First-principles data

| crystal | symmetry | system | theory | remark | mean electron mass [m_e] |
|---|---|---|---|---|---|
| monoclinic Ge5STe4 | Cm, monoclinic | (001) biaxial strain, ε = +1.2% | GLLB-SC | - | 0.24 |
| SrPbHf2O6 | P4/mmm | - | PW91 | doubtful | 0.83 |
| tetragonal Sn2CaSrO6 | P4/mmm, tetragonal | - | rSCAN | - | 0.24 |
| rock-salt lithium chloride | Fm-3m, cubic | +4.5% (110) biaxial strain, out-of-plane dimension fixed | DFT (r2SCAN) | - | 0.47 |
| LaSi2TaO8 | I-4m2 | - | revPBE | doubtful | 2.38 |
| HfTiO4 | P21/m | at 3 GPa | GLLB-SC | doubtful | 3.72 |
| clinopyroxene MgGeO3 | C2/c | on the lattice of MgSiO3 | optB88-vdW | - | 0.36 |
| monoclinic GeSi4 | C2/m, monoclinic | +3% [010] uniaxial strain | GFN1-xTB (tight binding) | doubtful: the gap is so narrow that the bands may be inverted | 0.39 |
| orthorhombic NbTl3S2Se2 | Fmm2, orthorhombic | - | DFT-LDA | - | 0.71 |
| rhombohedral TaBiSn2O6 | R-3, rhombohedral | - | DFT (PBEsol) | - | 1.12 |
| In5AlP6 | Cm | - | BLYP | - | 0.04 |
| rhombohedral Zn3MgS3Se | R3m, rhombohedral | uniaxial strain ∥ [1-100]: +1.5%, transverse dimensions constant | DFT (PBEsol) | - | 0.16 |
| tetragonal PZT 50/50 (Pb2ZrTiO6) | P4/mmm, tetragonal | - | DFT (PBE) | doubtful | 0.76 |
| monoclinic HgCd5S6 | Cm, monoclinic | - | DFT (PBE) | - | 0.09 |
| rhombohedral ZnHfO3 | R32, rhombohedral | +2.25% [0001] uniaxial strain | DFT (PBEsol) | - | 0.36 |
| rhombohedral Mg5S4Se | R3m, rhombohedral | - | DFT (PBEsol) | - | 0.24 |
| orthorhombic GeTeO4 | Cmmm, orthorhombic | - | DFT-LDA | - | 0.88 |
| monoclinic Zn5HgTe6 | Cm, monoclinic | - | DFT (r2SCAN) | - | 0.09 |
| triclinic SnGeBi2Te5 | P1, triclinic | P1 configuration, 56% heteroatomic pairs | DFT (PBEsol) | doubtful: the gap is so narrow that the bands may be inverted | 0.12 |
| InGa3B4O12 | R32 | - | DFT (PBEsol) | - | 0.43 |
| P4S5 | P21/m | +3.6% shear strain between [100] and [010] | PBEsol+D3(BJ) | doubtful | 0.78 |
| monoclinic GeSi2N4 | Cc, monoclinic | - | GFN1-xTB (tight binding) | - | 0.70 |
| trigonal CaMg2PBi | P3m1, trigonal | - | DFT (PBEsol) | doubtful | 0.36 |
| triclinic Mg4Se3S5 | P1, triclinic | - | DFT (r2SCAN) | - | 0.26 |